DFT results

## α-cristobalite SiO2(101) with 4.9 single silanols per nm², C atom (in C10H16, which has no bond to the surface; bonded to 3 H and C; one of 5 alike) of reacted Sr(C5Me5)2 (split into C10H15Sr (on O) and C10H16 (with H from the slab, with no bond to the surface)), coverage 0.61 per nm²
r²SCAN ΔSCF on r²SCAN+rVV10 geometries results
remark: its lab check passed, but had no case like this; other products may be lower
core-level C 1s binding energy (from the vacuum level of the adsorbate-free surface, calibrated to one measured line): 290.26 eV

## monoclinic hafnia, V_O-In_Hf complex, lowest-energy structure taken separately for each charge
DD-r²SCAN results
remark: not checked against measurements
relaxation volume (charge +2, Fermi level at the valence band top): 2.2 Å³
relaxation volume (charge +2, Fermi level at the conduction band bottom): 4.7 Å³